DFT results

AgHf2Ti (space group P4/mmm) / LDA / lowest zone-center optical phonon frequency (negative if imaginary) 92.56 cm-1
Hg6MgS2Se5 (space group R3m) / MACE-MPA-0+D3(BJ) (machine-learned potential) / lowest zone-center optical phonon frequency (negative if imaginary) 12.01 cm-1
Mg2Ge2PBi3 (space group C2), +6.75% shear strain between [001] and [010] / r²SCAN / lowest zone-center optical phonon frequency (negative if imaginary) 28.49 cm-1
double perovskite strontium aluminum niobate, uniaxial strain ∥ [110]: -0.8% / r2SCAN+D3(BJ)-ATM / lowest zone-center optical phonon frequency (negative if imaginary) 21.50 cm-1 / mean clamped-ion dielectric constant 4.239 / zero-frequency electronic refractive index (directional average) 2.059
Ti6Nb2VZn3 (space group Cmmm), under biaxial strain of +1.2% in the (001) plane / PET-OMat-S (machine-learned potential) / lowest zone-center optical phonon frequency (negative if imaginary) 51.23 cm-1
Ta2CO (space group P3m1) / PBEsol / lowest zone-center optical phonon frequency (negative if imaginary) 99.52 cm-1
Ta2NbIn (space group P4/mmm) / MACE-MPA-0 (machine-learned potential) / lowest zone-center optical phonon frequency (negative if imaginary) 81.64 cm-1
TiO2(B) (space group C2/m), +0.75% shear strain between [001] and [010] / PBEsol / lowest zone-center optical phonon frequency (negative if imaginary) 120.0 cm-1 / mean clamped-ion dielectric constant 6.075 / zero-frequency electronic refractive index (directional average) 2.465; vs experiment: unstrained TiO2 (anatase, I41/amd): refractive index 2.5 (visible light, approximate average value); unstrained TiO2 (rutile, P42/mnm): electronic permittivity 7.37 (weighted mean over directions)
Ba2LaTaO6 (space group R-3), -2.4% biaxial strain in the (10-10) plane / r²SCAN / lowest zone-center optical phonon frequency (negative if imaginary) 76.36 cm-1
palladium(II,IV) fluoride (space group R-3c) / PBEsol / lowest zone-center optical phonon frequency (negative if imaginary) 110.7 cm-1
KNbO3 (space group P4mm), -1.5% uniaxial strain along [001] / r²SCAN / lowest zone-center optical phonon frequency (negative if imaginary) -155.6 cm-1
nickel(II) telluride (space group R-3m), uniaxial strain ∥ [1-100]: -2% / r2SCAN+D3(BJ) / lowest zone-center optical phonon frequency (negative if imaginary) 82.84 cm-1
YHf2Al6 (space group P6/mmm) / MACE-MPA-0 (machine-learned potential) / lowest zone-center optical phonon frequency (negative if imaginary) 83.08 cm-1
PbZnSSe (space group P63mc), at 3 GPa / r2SCAN+rVV10 / lowest zone-center optical phonon frequency (negative if imaginary) 21.47 cm-1
ScAsO3 (space group R3m), using the YAsO3 cell parameters / r2SCAN+D3(BJ)-ATM / lowest zone-center optical phonon frequency (negative if imaginary) 144.0 cm-1 / mean clamped-ion dielectric constant 3.626 / zero-frequency electronic refractive index (directional average) 1.904 / birefringence Δn (n_e − n_o) -0.171
ZnPbF6 (space group R-3), uniaxial strain ∥ [1-100]: +1% / HSE06 / lowest zone-center optical phonon frequency (negative if imaginary) 84.86 cm-1
LiInGeF6 (space group P312) / LC-ωPBE / lowest zone-center optical phonon frequency (negative if imaginary) 40.96 cm-1
Sc3As2S (space group Immm), under biaxial strain of -3% in the (100) plane / PBEsol / lowest zone-center optical phonon frequency (negative if imaginary) 113.9 cm-1
SiSn (space group P63mc), -0.5% biaxial strain in the (0001) plane / r²SCAN / lowest zone-center optical phonon frequency (negative if imaginary) 37.40 cm-1
Hf3Sb (space group Pm-3n) / r²SCAN / lowest zone-center optical phonon frequency (negative if imaginary) 77.76 cm-1
Sr2Pd2Ag (space group Immm), under +2.25% shear between [010] and [100] / PBEsol / lowest zone-center optical phonon frequency (negative if imaginary) 71.25 cm-1
LaPd4Cu (space group Cmmm) / PBEsol / lowest zone-center optical phonon frequency (negative if imaginary) 39.79 cm-1
Li2Ta2SeS3 (space group P3m1), +1.5% uniaxial strain along [1-100] / r²SCAN / lowest zone-center optical phonon frequency (negative if imaginary) 43.63 cm-1 / mean clamped-ion dielectric constant 11.29 / zero-frequency electronic refractive index (directional average) 3.360
zinc indium selenide (space group R3m) / rVV10 / lowest zone-center optical phonon frequency (negative if imaginary) 22.91 cm-1
In3YSb2S6 (space group Cm) / r²SCAN / lowest zone-center optical phonon frequency (negative if imaginary) 35.01 cm-1
Ru2Co (space group P6_3/mmc) / r²SCAN (remark: doubtful) / lowest zone-center optical phonon frequency (negative if imaginary) 81.30 cm-1
Ba2CoAuN (space group P4/mmm) / HSE06 / lowest zone-center optical phonon frequency (negative if imaginary) 41.23 cm-1
LaZnSi (space group P-6m2), under biaxial strain of +1% in the (0001) plane / PBEsol / lowest zone-center optical phonon frequency (negative if imaginary) 113.3 cm-1
Mg2CdHgS2Se2 (space group Pmm2), under biaxial strain of +1.5% in the (010) plane / PBEsol / lowest zone-center optical phonon frequency (negative if imaginary) 30.02 cm-1
Mg2SbH (space group P4/nmm) / PET-MAD-S 1.6 (machine-learned potential) / lowest zone-center optical phonon frequency (negative if imaginary) -188.3 cm-1
MgCd2ZnTe4 (space group Amm2) / PET-OMat-S (machine-learned potential) / lowest zone-center optical phonon frequency (negative if imaginary) 29.20 cm-1 / κ_l,avg (300 K) 4.552 W/(m·K) / average κ_L at 300 K (isotopically pure) 4.638 W/(m·K)
WFe3Si2 (space group P4/mmm), +1.5% [100] uniaxial strain, lateral dimensions fixed / PBEsol / lowest zone-center optical phonon frequency (negative if imaginary) 122.4 cm-1